{"formula": "α-cristobalite SiO2(101) with 4.9 single silanols per nm²", "case": "reaction O-Sn(OMe)3* + NH3 → O-Sn(NH2)(OMe)2* + MeOH (co-reactant's ligand exchange; following O-H* + Sn(OMe)4 → O-Sn(OMe)3* + MeOH; the grafted Sn is bonded to one O and one OH of the surface), 1.63 nm² cell", "xc": "transition-state theory on RPBE//r2SCAN+rVV10", "remark": "r2SCAN+rVV10 missed its lab check on barriers; the products lie above the transition state", "log10 of the rate of crossing the barrier in s⁻¹ (from the gas at 1 Torr, per free site, 300 °C)": 2.5, "log10 of the rate of crossing the barrier in s⁻¹ (from the gas at 1 Torr, per free site, 400 °C)": 2.4, "log10 of the rate constant of crossing the barrier in s⁻¹ (from the adsorbed state, 100 °C)": 8.4, "log10 of the rate constant of crossing the barrier in s⁻¹ (from the adsorbed state, 200 °C)": 9.3, "log10 of the rate constant of crossing the barrier in s⁻¹ (from the adsorbed state, 300 °C)": 10.0, "log10 of the rate constant of crossing the barrier in s⁻¹ (from the adsorbed state, 400 °C)": 10.4}
{"formula": "amorphous ternary oxide containing indium and gallium in a mole ratio of 1 to 2", "case": "O atom (bonded to 1 In and 2 Ga at 1.84 to 2.05 Å), defect-free, melt-quenched sample 6", "xc": "LAK on r2SCAN geometries", "remark": "such values missed their lab check; a learned potential made the glass", "quadrupole coupling C_Q of ¹⁷O [MHz]": 4.75}
{"formula": "shorted MFM stack of TaC(110)/o-Hf₀.₅Zr₀.₅O₂(001) (Pca21)/TaC(110)", "case": "8 cation layers, ordered alloy, rock-salt TaC strained to match the film, abrupt interfaces, single domain, polarization referenced to cubic fluorite", "xc": "TASK on r2SCAN+rVV10 geometries", "remark": "the same calculation in r2SCAN+rVV10 missed its lab check; includes any change in the interface's bonding", "change in the electron barrier on polarization switching (pointing away from the electrode minus toward it) [eV]": 1.26}
{"formula": "amorphous SiO₂ film with W(110) top and bottom electrodes and 1.8 × 10¹⁴ cm⁻² of extra oxygen", "case": "O atom (bonded to 2 Si at 1.61 to 1.67 Å with an angle of 126°; 2.4 Å from the defect's centre; 3.4 Å into the amorphous SiO2 from the electrode's outer plane) at an O vacancy (1.7 Å into the amorphous SiO2 from the electrode's outer plane) in a stack", "xc": "LAK ΔSCF on r2SCAN geometries", "remark": "atoms' shifts narrowly missed their lab check; one small model of the interface; the stack has a lower, rebuilt form; the shift's zero is unsure by a few tenths of an eV", "core-level O 1s binding-energy shift (relative to the mean line 3 to 5.5 Å from the metal in the amorphous SiO2 without the defect) [eV]": -0.72}
{"formula": "gas-phase dissociative ionization e⁻ + GaMe2(NMe2) → GaMe2 + NMe2⁺ (rearranged) + 2 e⁻", "xc": "B2GP-PLYP-D3(BJ)//ωB97X-D3(BJ)", "remark": "not checked against measurements", "thermochemical threshold energy at 0 K [eV]": 9.21}
{"formula": "a bilayer of GaSe-type Ga2SSe (S-Ga-Ga-Se from the bottom) on PtSe2 in AbC BccB stacking", "case": "sites lettered from the bottom, anions in capitals, strained to a common lattice", "xc": "HSE06 on r2SCAN+rVV10 geometries", "remark": "not checked against measurements", "valence band maximum relative to the vacuum above (at Γ) [eV]": -5.808, "share of the valence band maximum on layer 1 from the bottom [%]": 100, "share of the valence band maximum on layer 2 from the bottom [%]": 0.00, "conduction band minimum relative to the vacuum above (at 0.44 of the way from Γ to M) [eV]": -3.871, "share of the conduction band minimum on layer 1 from the bottom [%]": 97, "share of the conduction band minimum on layer 2 from the bottom [%]": 3}
{"formula": "SiCl₃F–TiSi₂(131) adsorption system (Strukturbericht C54 substrate, Si/Ti termination, Miller indices in the a < b < c setting)", "xc": "optB88-vdW//rev-vdW-DF2", "remark": "the same calculation in rev-vdW-DF2 missed its lab check", "adsorption energy (negative if bound) [eV]": -0.84, "formation energy (against HF(g), SiH4(g), HCl(g) and H2(g)) [eV]": -4.61}
{"formula": "amorphous In-Ga-Zn-O (In:Ga:Zn = 1:3:2)", "case": "O atom (bonded to 1 In and 2 Ga; 3.00 Å from the defect) at an O vacancy (charge 0; the missing O was bonded to 2 Ga and 1 Zn; nearest metals Ga at 1.5 Å, Ga at 1.6 Å, Zn at 1.9 Å, Ga at 3.5 Å and Zn at 3.5 Å)", "xc": "r²SCAN", "remark": "not checked against measurements; a learned potential made the glass; with the core hole its sign may differ", "initial-state O 1s binding-energy shift (relative to its element's mean in the defect-free film) [eV]": 0.36, "initial-state O 1s binding-energy shift (relative to the same atom without the defect) [eV]": -0.16}
{"formula": "alpha-Si₃N₄", "sg": "P31c, no. 159", "case": "Alᵢ defect", "xc": "DD-RSH-CAM", "remark": "a lower state may be missing; the carriers may be the host's own; a charge may not be stable; this method missed its lab check", "lowest stable charge [e]": -5}
{"formula": "the gas-phase ligand exchange NbI5 + SiH2Cl2 → NbHI4 + SiHCl2I", "xc": "PBE0-D3(BJ)//ωB97X-D3(BJ)", "remark": "not checked against measurements", "activation enthalpy at 298 K (from separated reactants, singlet path) [kJ/mol]": 46.3}
{"formula": "AlSb", "sg": "F-43m", "case": "recoiling Sb atom, bonded to 4 Al, 144-atom cell at 0 K, kicked about 3° off [100], 52° from pointing at a bonded neighbour, on a line that passes 2.0 Å from the Al atom 4.7 Å ahead", "xc": "r2SCAN molecular dynamics", "remark": "not checked against measurements; from the kinematics of one head-on collision with a free atom", "minimum Xe ion energy to give the threshold recoil (for any lasting damage) [eV]": 12.5, "minimum electron energy to give the threshold recoil (for any lasting damage) [keV]": 474}
{"formula": "w-AlN", "case": "O_N-C_N associate, charge +1, spin 1/2, about C1 symmetry, nucleus: Al with 3 N at 1.88 to 1.90 Å and 1 C at 1.95 Å, 1.95 Å from the atom with the most spin", "xc": "r2SCAN on HSE06 geometries", "quadrupole coupling eQVzz/h of ²⁷Al [MHz]": 3.54, "net spin on the atom (in its Voronoi cell) [electrons]": 0.003}
{"formula": "H diffusing along the (101̄1)[12̄10] STGB of hcp Ti", "xc": "r²SCAN", "remark": "this method missed its lab check", "migration barrier of the interstitial H (along [1-210]) [eV]": 0.43, "migration barrier of the interstitial H (along [10-1-2]) [eV]": 0.58}
{"formula": "amorphous In-Ga-Zn oxide (In:Ga:Zn = 2:1:3)", "case": "In atom (with a share of the trapped electrons; neighbours O at 2.09, 2.14, 2.16 and 2.54 Å; nearest metal Zn at 2.52 Å; 1.72 Å from the defect) at an O vacancy (charge 0; the missing O was bonded to 3 In and 1 Zn; nearest metals In at 1.7 Å, Zn at 1.9 Å, In at 2.5 Å, In at 2.6 Å and In at 3.2 Å)", "xc": "r²SCAN", "remark": "a learned potential made the glass; includes a lasting rearrangement of the glass", "gain of s electrons in the atom's sphere (relative to the same atom without the defect)": 0.15}
{"formula": "the reaction Ir(Me-amd)(CO)2* → Ir(CH3NC(CH3)NCH2)(CO)2* + H* on Ir(111) precovered with 5.6 CO per nm²", "case": "1.61 nm² cell, Me-amd: N,N'-dimethylacetamidinate", "xc": "rev-vdW-DF2", "remark": "this method missed its lab check on clean surfaces' barriers; it binds differently on the clean surface", "energy of the transition state less that on the clean surface, both relative to the gas [eV]": 1.23}
{"formula": "an O vacancy near the interface of orthorhombic HfO2(100) on amorphous Al2O3", "case": "1.3 Å into the amorphous Al2O3 from interface 1, at a site bonded to 3 Al, Fermi level at the VBM of orthorhombic HfO2, against O2 molecules", "xc": "HSE06", "remark": "one site in one model; not checked against measurements", "formation energy (charge +1) [eV]": 3.14, "formation energy (charge 0) [eV]": 6.46}
{"formula": "gas-phase e⁻ + Pt(CO)₂(OC4H8) → [Pt(CO)₂]⁺ + OC4H8 + 2 e⁻", "case": "thf: tetrahydrofuran", "xc": "B2GP-PLYP-D3(BJ)//ωB97X-D3(BJ)", "remark": "not checked against measurements", "thermochemical threshold energy at 0 K [eV]": 9.56}
{"formula": "NO₃⁻ binding to [Ce(H₂O)₈]³⁺ in water (giving [Ce(NO₃)(H₂O)₇]²⁺ + H₂O)", "case": "ligand, in any protonation state: nitrate", "xc": "ωB97M-V/C-PCM//B3LYP-D4 with no outer waters", "remark": "the same calculation in ωB97M-V/SMD missed its lab check", "log10 of the binding constant at 25 °C": 8.0}
{"formula": "decomposition of *(CH₃)₂NNH₂ to *N(CH₃)₂ and *NH₂ on CH₃-modified Ru(0001) (CH₃ coverage 5.9 nm⁻²)", "case": "periodic surface cell of 1.02 square nanometres", "xc": "optB88-vdW//rev-vdW-DF2", "remark": "the same calculation in rev-vdW-DF2 missed its lab check on clean surfaces' barriers; any barrier to entering the layer is left out", "energy of the transition state relative to the gas-phase reactant [eV]": -0.72}
{"formula": "Si(100)-(2×1):H with H–Si–Si–H dimers", "case": "C atom (in C8H18N2Ni; bonded to 3 H and C; C-C 1.52 Å; one of 4 alike) of the adsorbed product of the step Si-H* + Ni(iPr-amd)2 → Si-Ni(iPr-amd)* + HiPr-amd (iPr-amd = N,N'-diisopropylacetamidinato), coverage 0.85 × 10¹⁴ cm⁻²", "xc": "r2SCAN ΔSCF on r2SCAN+rVV10 geometries", "remark": "not checked against measurements; the product may have lower forms", "core-level C 1s binding-energy shift (relative to C bonded to 4 H in gaseous CH4) [eV]": -1.30, "initial-state part of the C 1s shift (relative to C bonded to 4 H in gaseous CH4) [eV]": 0.75, "final-state (screening) part of the C 1s shift (relative to C bonded to 4 H in gaseous CH4) [eV]": -2.05}
{"formula": "vacuum-separated Hf₀.₅Zr₀.₅O₂ (001) slab containing 6 cation layers and constructed from the monoclinic structure (space group P21/c)", "case": "Hf and Zr alternating by plane, 2×1 in-plane cell, bare surfaces, substitutional Ga on Hf (2) and O vacancies (1) per 53 Å² cell, dopants in the middle of the film", "xc": "r2SCAN+rVV10", "remark": "not checked against measurements; the doped film is only metastable", "mean effective coordination number of Ga": 4.2, "mean bond length of Ga [Å]": 1.905, "mean Bader charge of Ga [e]": 1.94, "shortest distance from Ga to Ga [Å]": 3.41, "shortest distance from Ga to O vacancy [Å]": 2.14, "mean change in the bond vectors far from the dopants [Å]": 0.16}
{"formula": "pristine (100) facet of TiN", "case": "one impact of a neutral 25 eV O atom, normal incidence, aimed 0.1 Å from the highest Ti atom, along a line passing 0.10 Å from Ti 0.2 Å below the top and 0.10 Å from N 2.2 Å below the top, slab at 0 K, depths measured down from the host's highest atom, negative above it", "xc": "r2SCAN molecular dynamics", "remark": "the pseudopotentials make the closest collision's repulsion too high; one trajectory, not a mean", "kinetic energy of the projectile (at 0.5 fs) [eV]": 25.31, "kinetic energy of the projectile (at 4.1 fs) [eV]": 26.40, "kinetic energy of the projectile (at 7.6 fs) [eV]": 28.39, "kinetic energy of the projectile (at 11 fs) [eV]": 22.09, "kinetic energy of the projectile (at 13 fs) [eV]": 2.78, "kinetic energy of the projectile (at 18.4 fs) [eV]": 11.99}
{"formula": "Ni₃Al (amorphous)", "case": "MQ model, ferromagnetic initialisation, without lattice vibrations, both spin channels conducting in parallel", "xc": "PBEsol + Kubo-Greenwood", "remark": "this method missed its lab check on glasses; spin mixing could raise it; a learned potential made the glass", "residual resistivity [μΩ cm]": 81.2}
{"formula": "monoclinic HfO₂", "sg": "P2₁/c, no. 14", "case": "Ti_Hf-Sr_Hf associate, charge -2, atom: O with 1 Ti at 1.77 Å, 1 Hf at 2.12 Å and 1 Sr at 2.36 Å, 1.8 Å from the defect", "xc": "r²SCAN", "Bader charge of O (ground state) [e]": -1.18, "change in the Bader charge of O (from the perfect crystal) [e]": 0.11}
{"formula": "RuTi", "sg": "Pm3̄m, no. 221", "case": "Be diffusion by exchange with a vacancy, substitutional on the Ru site, paired with V_Ru", "xc": "r²SCAN", "remark": "a structure wasn't relaxed in its final electronic state", "Bader charge of Be (in the lowest state) [e]": 0.12, "magnetic moment of Be (in the lowest state) [μB]": 0, "relaxation volume (in the lowest state) [Å³]": -5.6, "shortest Be-Ti distance (in the lowest state) [Å]": 2.63, "shortest Be-Ru distance (in the lowest state) [Å]": 3.01}
{"formula": "bare Cu(111)", "case": "C atom (in a molecule with no bond to the surface; bonded to H, N and C; one of 2 alike) of intact adsorbed pyrrole, coverage 1.14 per nm²", "xc": "r2SCAN ΔSCF on r2SCAN+rVV10 geometries", "remark": "not checked against measurements", "initial-state part of the C 1s shift (relative to C bonded to H, N and C in gaseous pyrrole, after adding the adsorbate-free surface's work function) [eV]": 2.08}
{"formula": "splitting of surface-bound NH₃ into surface-bound NH₂ and one H adatom on Mo(321) with C6H5C2H5 preadsorbed at an areal density of 1.2 nm⁻²", "case": "1.67 nm² cell, PhEt: ethylbenzene", "xc": "r2SCAN+rVV10//rev-vdW-DF2", "remark": "not checked against measurements", "reaction energy (each species adsorbed separately) [eV]": -1.64}
{"formula": "p(2×2) asymmetric-dimer reconstruction of clean Ge(100)", "case": "C atom (in CH3; bonded to 3 H, and to Ge of the surface) of the adsorbed product of the step InMe3 → InMe2* + Me*, coverage 0.78 × 10¹⁴ cm⁻²", "xc": "r2SCAN ΔSCF on r2SCAN+rVV10 geometries", "remark": "not checked against measurements; the product may have lower forms", "core-level C 1s binding-energy shift (relative to C bonded to 3 H and In in gaseous InMe3) [eV]": -0.74, "initial-state part of the C 1s shift (relative to C bonded to 3 H and In in gaseous InMe3) [eV]": 1.07, "final-state (screening) part of the C 1s shift (relative to C bonded to 3 H and In in gaseous InMe3) [eV]": -1.81}
{"formula": "O-deficient site (V_O) with added S close to the a-HfO₂/a-SiO₂ interface", "case": "d_int = 1.2 Å (in a-HfO₂, from interface #1)", "xc": "HSE06", "remark": "one site in one model; a nearby site is lower; a lower state of another sort isn't counted; a lower structure may be missing; the passivant doesn't stay bonded at the defect; includes a wider rearrangement of the stack; an unsure charge correction; not checked against measurements", "binding energy (positive if bound) relative to a free S atom (Fermi level at the VBM of amorphous HfO2) [eV]": 10.27}
{"formula": "non-crystalline In₂O₃", "case": "reaction In-O + H2S → In-SH + H-O of one molecule with one In-O bond, at one 2.36 Å bond picked for a low transition state, with the attacked In bonded to 6 O, and the leaving O to 4 In at angles of 93°, 93° and 134° to the bond, in the product", "xc": "r2SCAN+rVV10", "remark": "a learned potential made the glass; other bonds change too; the molecule falls apart with no barrier", "Bader charge of the attacked In [e]": 1.86, "Bader charge of the leaving O [e]": -1.29, "Bader charge of the molecule's S [e]": -0.56, "Bader charge of the transferred H [e]": 0.59}
{"formula": "a-HfO₂/a-In₃GaZn₂O₈ stack", "case": "O atom (bonded to 1 H at 0.97 Å and 2 Hf at 2.18 to 2.25 Å; bonded to the added H; 1.1 Å into the amorphous HfO2 from the interface) at an O vacancy with added 2 H (charge +4; 0.3 Å into the amorphous In3GaZn2O8 from the interface) in a stack", "xc": "r2SCAN ΔSCF on HSE06 geometries", "remark": "atoms' shifts narrowly missed their lab check; one small model of the interface; includes a wider rearrangement of the stack; the passivant doesn't stay bonded at the defect", "core-level O 1s binding-energy shift (relative to the mean line inside the amorphous HfO2 without the defect) [eV]": 1.95}
{"formula": "gaseous Co(NMe2)2", "case": "name: bis(dimethylamido)cobalt", "xc": "CCSD(T)//ωB97X-D3(BJ)", "remark": "not checked against measurements; spin-contaminated", "adiabatic electron affinity [eV]": 1.17}